* monoclinic HfO₂, complex of Hf-site In and Hf-site Mg, ground-state structure at each charge state q: HSE06 hybrid DFT (remark: the pair may not be bound; not checked against measurements) minimum eigenvalue of the elastic dipole tensor P(q = -3), electron chemical potential at the VBM (positive for a defect that expands the host) 2.1 eV, middle eigenvalue of the elastic dipole tensor, charge state -3, EF at the valence band maximum (positive for lattice expansion) 2.8 eV, most positive principal value of the elastic dipole tensor for charge state -3, Fermi level pinned at the VBM (positive for an expansive defect) 16.4 eV
* Si₂N₂O [Cmc2₁], Si-site Ni, charge +1, spin 5/2, about C1 symmetry, nucleus: O with 1 Si at 1.61 Å and 1 Ni at 1.75 Å, 1.75 Å from the atom with the most spin: HSE06 hybrid DFT ¹⁷O hyperfine coupling (Axx + Ayy + Azz)/3 -14.4 MHz, axial component of the ¹⁷O hyperfine tensor, (A∥ − A_iso)/2 -2.91 MHz, ¹⁷O quadrupolar coupling constant CQ -3.47 MHz, asymmetry parameter η 0.54, Voronoi spin population of the atom 0.255 electrons, s-orbital spin population in the atom's PAW sphere 0.010 electrons
* zero-bias MIM junction of FE HfO₂(111) (Pca2_1) with Ru(0001) on both sides, 6 cation planes thick, hcp Ru strained to fit the film, abrupt single-domain model, polarization counted from cubic fluorite, with 1 O removed for each outermost cation at its top interface, polarized toward the top interface: PBEsol with a finer k-mesh on r²SCAN+rVV10 geometries (remark: not checked against measurements; includes any change in the interface's reconstruction) relative formation energy ΔEf (stoichiometric interface as zero, O₂ reservoir at 0 K, uncorrected) 4.09 eV per O removed
* wurtzite AlN [P63mc], Ca on Al's site next to interstitial H, charge +1, spin 1/2, about C1 symmetry, nucleus: N with 4 Al at 1.86 to 1.90 Å, 2.8 Å from the atom with the most spin: HSE06 hybrid DFT smallest-magnitude principal value of the ¹⁴N hyperfine tensor 0.73 MHz, intermediate-magnitude principal value of the ¹⁴N hyperfine tensor 0.74 MHz, principal ¹⁴N hyperfine coupling constant of largest magnitude 10.8 MHz, core-polarization contribution to the ¹⁴N isotropic hyperfine coupling constant -3.18 MHz
* InGaZnO₄ (space group R3m) doped with 1.4×10²¹ cm⁻³ Se on 11.1% of the Ga sites, layered Ga/Zn ordering, periodically repeated neutral impurities of Cs symmetry, r2SCAN lattice of the pure host crystal, spin-orbit coupling not included: TASK on r²SCAN geometries (remark: not checked against measurements; another form is close in energy, and other methods may prefer it) mean energy of the majority-spin Se p level in the conduction band (above the valence band edge) 4.87 eV, bottom of the majority-spin Se p level in the conduction band (above the valence band edge) 4.71 eV, top of the majority-spin Se p level in the conduction band (above the valence band edge) 5.10 eV, filling of the majority-spin Se p level in the conduction band 0.0 %, share on Se of the majority-spin Se p level in the conduction band 39 %
* amorphous Al2O3 on amorphous InGa3Zn2O8, Ga atom (bonded to 3 O at 1.86 to 1.98 Å and 1 Zn at 2.39 Å; 1.4 Å from the defect's centre; 0.6 Å into the amorphous InGa3Zn2O8 from the interface) at an O vacancy (charge 0; 0.2 Å into the amorphous InGa3Zn2O8 from the interface) in a stack: HSE06 ΔSCF (remark: atoms' shifts narrowly missed their lab check; one small model of the interface) ΔBE (Ga 2p, same atom, with defect minus without) -0.89 eV
* tetragonal (P4mm) BaTiO₃(001) sandwiched between short-circuited Al(001) electrodes, 17 cation planes thick, ending in BaO, fcc Al strained to fit the film, started as one domain, polarity named as it started, at the interface that the polarization points away from: r²SCAN+rVV10 (remark: not checked against measurements; the film split into two opposed domains, so its polarization and field are only means; an electrode reconstructed) interplanar distance from the film's interfacial cation layer to the nearest electrode plane 2.81 Å, buckling Δz of the first electrode plane 1.01 Å, Bader charge summed over the near half of the electrode, per interface area 3.34 e/nm², average atoms-in-molecules (AIM) charge q(O) of the film's outermost oxygen -1.58 e, furthest extent of the film's oxygen beyond its last cation layer towards the electrode 0.52 Å
* (100) LiF surface, ligand transfer F* + PCl3 → Cl* + PFCl2, which hands Cl to a top Li atom (originally bonded to 5 F), A = 1.18 nm² per surface cell: r²SCAN+rVV10 (remark: not checked against measurements) adsorption energy before reaction (negative if bound) -0.44 eV, reaction energy from the separated reactants to the separated products, in the surface's lowest form found -0.01 eV
* HfB2 [P6/mmm], Rh on B's site, rich limits set by the pure elements or spontaneous vacancies, ignoring other compounds: PBEsol on r²SCAN geometries (remark: not checked against measurements; may not be converged with the cell's size) Rh impurity formation energy in the Hf-rich limit, referenced to bulk Rh 2.94 eV, Rh impurity formation energy in the B-rich limit, referenced to bulk Rh 4.56 eV
* bixbyite In₂O₃ [Ia-3], In-site Hg, In site surrounded by 6 O atoms averaging 2.19 Å away, m_tot(q = +1) = 0 μB, m_tot(q = 0) = 1 μB: DD-r²SCAN mass-weighted displacement ΔQ between charge states +1 and 0 2.12 amu^½ Å, maximum ionic displacement between the +1 and 0 charge states 0.18 Å
* indium gallium oxide (amorphous, 1 In per 5 Ga), O atom (bonded to 3 Ga; 3.41 Å from the defect) at an O vacancy (charge +2; the missing O was bonded to 1 In and 2 Ga; nearest metals Ga at 2.1 Å, Ga at 2.4 Å, In at 2.5 Å, Ga at 3.6 Å and Ga at 3.6 Å): LAK on r²SCAN geometries (remark: such values missed their lab check; a learned potential made the glass; includes a lasting rearrangement of the glass) ¹⁷O C_Q 5.09 MHz
* reaction SiH3N(CH3)2* → N(CH3)2* + SiH3* on Ni-terminated δ-Ni2Si(100) (axes b < a < c) precovered with 2.9 CH2CHCH2 per nm², lateral cell area: 1.05 nm²: harmonic transition-state theory on optB88-vdW//rev-vdW-DF2 (remark: the same calculation in rev-vdW-DF2 missed its lab check on clean surfaces' barriers; the barrier may be too high, as the path starts above the reactants' lowest state; the layer rearranges into a higher form than its reference, and a lower one may exist; may be too fast, as any rise to the separated fragments isn't counted) log10 of the reactive uptake coefficient at 300 °C, excluding site blocking by the layer -4.3
* H_i in a-In-Ga-Sn-O (In:Ga:Sn = 1:1:1), site average: HSE06 hybrid DFT (remark: a learned potential made the glass; not checked against measurements; in r2SCAN it would probably ionise first at some sites; a larger cell would probably lower r2SCAN's barrier at some sites) lowest saddle-point energy relative to the metal-bound H state for a single hop to a hydroxyl, q = -1 1.02 eV
* PtAl₂ [Fm-3m], C1 fluorite lattice, compression ∥ [110], all other σij = 0: RPBE (remark: past the first instability in r2SCAN) compressive load per unit instantaneous area at 6% axial shortening 3.39 GPa, compressive load per unit instantaneous area at 6.7% axial shortening 3.44 GPa, compressive load per unit instantaneous area at 7% axial shortening 3.44 GPa, compressive load per unit instantaneous area at 7.5% axial shortening 3.36 GPa, compressive load per unit instantaneous area at 8% axial shortening 3.23 GPa
* reactant adduct in the vapor-phase protolysis step SiF₄ + (CH₃)₂NNH₂ → SiF₃NHN(CH₃)₂ + HF, calculated as a singlet: r²SCAN-D4//ωB97X-D3(BJ) (remark: not checked against measurements) relative enthalpy ΔH at 298 K (isolated reactants taken as zero) -54.7 kJ mol⁻¹
* bare Ge(100) p(2×2) surface with tilted dimers, Pt atom (in C8H13Pt; bonded to 7 C, and to Ge of the surface) of reacted Pt(MeCp)Me3 (split into C8H13Pt (on Ge) and CH3 (on Ge)), at a coverage of 0.78/nm²: PBEsol ΔSCF on r²SCAN+rVV10 geometries (remark: not checked against measurements; other products may be lower; less sure for a transition metal in a compound) core-level Pt 4f7/2 binding-energy shift (relative to Pt bonded to 8 C in gaseous Pt(MeCp)Me3) -1.02 eV
* 2H-MoSe₂ (space group P63/mmc) with I replacing 1% of the Se atoms (3.2×10²⁰ cm⁻³), bulk layered structure, periodically repeated neutral impurities, r2SCAN+rVV10 lattice of the pure host, spin-orbit coupling not included: r²SCAN on r²SCAN+rVV10 geometries (remark: not checked against measurements) conduction valley energy at k = K + 0.25(H − K) relative to the CBM in the undoped host 0.179 eV, doping-induced change in the energy of the conduction valley at 0.25 of the way along K→H relative to the CBM 0.066 eV, undoped-host depth of the valence-band extremum at K below the valence-band edge 0.323 eV, shift on doping of the K hole-valley depth below the valence band maximum -0.008 eV
* single Ag atom adsorbed on monolayer MoSe₂: transition-state theory on PBEsol with r²SCAN+rVV10's prefactor (remark: the same calculation in r2SCAN+rVV10 missed its lab check on barriers; only a scale, as the barrier is under 3 kT) surface-diffusion hop rate per path, lowest-barrier direction, 100 °C 6.8e+10 s⁻¹, surface-diffusion hop rate per path, lowest-barrier direction, 250 °C 1.4e+11 s⁻¹, surface-diffusion hop rate per path, lowest-barrier direction, 400 °C 2.2e+11 s⁻¹
* oxidation of the Ge–H bond in the Ge cluster model GeH(GeH₃)(OH)-H by H₂O₂ in aqueous solution, reactants plus 3 explicit H2O, etchant conc. 1 M, multistep oxidative route: LC-ωPBE-D3(BJ)/SMD//B3LYP-D4 (remark: this method missed its lab check; ωB97M-V's barriers for Ge and SiGe are far above those from measured etch rates) overall free-energy barrier ΔG‡ (25 °C, largest climb from the reactants or any earlier minimum) 176.1 kJ mol⁻¹, log10(k_Eyring/s⁻¹) per bond at 25 °C with 1 mol/L etchant -18.1
* Si(100)-(2×1):H with one H bonded to each Si of every dimer, band of the rock of CH3 bonded to C (the lower in wavenumber of 2 such; 2 modes per cell) at the reacting site after the step Si-H* + Hf(MeCp)2Me(OMe) → Si-Hf(MeCp)2(OMe)* + CH4, A_cell = 1.2 nm²: r²SCAN+rVV10 (remark: not checked against measurements; the product may have lower forms) infrared intensity I⊥ (per cell, field perpendicular to the surface plane) 0.5 km/mol
* Ca adatom on free-standing graphene with a F-passivated six-atom pore (one ring missing), one F on each of the 6 rim atoms, at its landing site: r²SCAN+rVV10 (remark: this method missed its lab check) perpendicular distance from the mid-plane of the sheet 0.96 Å
* reaction Al(C2H5)* → Al* + C2H5* on Al-terminated Al3Ti(110) precovered with 10.7 C per nm², lateral cell area: 1.4 nm²: harmonic transition-state theory on optB88-vdW//rev-vdW-DF2 (remark: the same calculation in rev-vdW-DF2 missed its lab check on clean surfaces' barriers; the surface itself rearranges; the layer rearranges into a lower form than its reference; the layer has a lower arrangement that the search missed; may include a further rebuilding of the surface) log10 of the reverse rate constant in s⁻¹ at 300 °C, per site at unit coverages 6.0
* amorphous In-Ga-Zn-O (In:Ga:Zn = 4:1:1), O atom (bonded to 4 In; to 3 In without the defect; 3.51 Å from the defect) at interstitial H (charge -1; as a hydroxyl; nearest metals Zn at 2.5 Å, In at 2.5 Å, In at 2.7 Å, In at 2.8 Å and In at 3.0 Å): HSE06 on r²SCAN geometries (remark: such values missed their lab check; a learned potential made the glass; metals trap two of the electrons, and in HSE06 such forms are almost never as stable as charge +1; includes a lasting rearrangement of the glass) ¹⁷O C_Q 3.45 MHz
* aqueous In-P scission with OH⁻ as the etching species (In(OH)₂(H₂O)-PH₂ cluster for InP), no extra explicit waters, [etchant] = 1 mol/L, by hydrolysis: LC-ωPBE-D3(BJ)/SMD//B3LYP-D4 (remark: this method missed its lab check; in ωB97M-V/SMD it lies below a neighboring minimum, so is no barrier from that side; includes the metal's uptake of water; the metal may hold too few waters; with so few waters the separated reactants lie too high, so the etchant seems too reactive) G_rel of the 2nd TS (H transfer, 25 °C, reference: reactants at infinite separation) 15.2 kJ mol⁻¹
* reaction Mo((CH3)3CN)2(N(CH3)2)2* → Mo((CH3)3CN)2(N(CH3)2)* + N(CH3)2* on Si-terminated tetragonal MoSi2(112) precovered with 4.8 Cl per nm², lateral cell area: 1.65 nm²: optB88-vdW//rev-vdW-DF2 (remark: the same calculation in rev-vdW-DF2 missed its lab check on clean surfaces' barriers; the surface itself rearranges; the layer rearranges into a higher form than its reference, and a lower one may exist; the clean surface was searched harder than the layer; it binds differently on the clean surface) coverage-induced shift of the transition-state energy from its clean-surface value, both relative to the gas phase 2.22 eV
* reaction Rh(cod)(Cp)* + O* → Rh(cyclo[CCHCHCHCH])(cod)* + OH* on Rh(100), cod: 1,5-cyclooctadiene: rev-vdW-DF2 (remark: this method missed its lab check) reaction barrier referenced to the separately adsorbed reactants 0.83 eV
* c-BN, Al in an interstitial position, charge +1, defect conc. 1E20 cm-3, w/o free-carrier scattering: r²SCAN + T-matrix and Boltzmann transport (remark: this method missed its lab check on dopants that give free carriers; the defect's scattering is probably a little low) lattice contribution to the thermal conductivity at 200 K 325 W m⁻¹ K⁻¹, lattice contribution to the thermal conductivity at 400 K 202 W m⁻¹ K⁻¹, lattice contribution to the thermal conductivity at 600 K 183 W m⁻¹ K⁻¹
* MgO, complex of Mg-site Ga and Mg-site Ga, charge -1, spin 1/2, about C2h symmetry, nucleus: Mg with 6 O at 2.01 to 2.12 Å, 4.24 Å from the atom with the most spin, mean of 4 alike: HSE06 hybrid DFT (remark: this charge is never the stable one; the isotropic part lacks core polarization) ²⁵Mg isotropic hyperfine coupling constant -2.46 MHz, anisotropic ²⁵Mg hyperfine coupling constant b (A∥ = a + 2b) -0.22 MHz
* (0001) face of beta-Si₃N₄ carrying 6.0 NH₂ and 6.0 NH groups per square nanometer, etch step (*N)2(*NH)SiH + H2O(g) → (*N)2SiH(OH)···*NH2 (H2O adding across the Si-N back bond (to *NH)), 1.50 nm² slab model: HSE06-D3(BJ)//r²SCAN+rVV10 with a CCSD(T) cluster correction (remark: not checked against measurements) reactant adsorption energy (negative if bound) -0.57 eV
* sigma-9 (114)[1-10] symmetric tilt grain boundary in bcc W containing Ti, solute coverage of one atom per 0.85 nm²: r2SCAN meta-GGA (remark: only its sign was checked against measurements) change in ideal work of separation per segregant atom, Rice-Wang thermodynamic model, segregant at its most favourable site on either fracture surface (negative if embrittling) -0.16 eV, ΔW_sep per unit area with the solute on its preferred fracture surface, at the most stable site -0.03 J/m^2
* amorphous In-Ga-Zn-O (In:Ga:Zn = 3:2:1), O atom (neighbours Ga at 1.88 Å (which has 5 O), In at 2.08 Å (5 O), In at 2.10 Å (6 O)), melt-quench model no. 8, without defects: HSE06 ΔSCF on r²SCAN geometries (remark: not checked against measurements; a learned potential made the glass) XPS chemical shift ΔEb of the O 1s level relative to its mean in the defect-free film -0.48 eV
* Mo₂C [Pbcn], Li dissolved, chemical potentials bounded by the elemental phases or spontaneous vacancy formation, competing compounds not considered: PBEsol on r²SCAN geometries (remark: the same calculation in r2SCAN missed its lab check) Mo-rich equilibrium activation enthalpy of diffusion via V_Mo, with its most stable site as the zero of energy 5.63 eV, equilibrium activation energy for diffusion by the Mo vacancy mechanism, relative to its most stable site (C-rich limit) 5.33 eV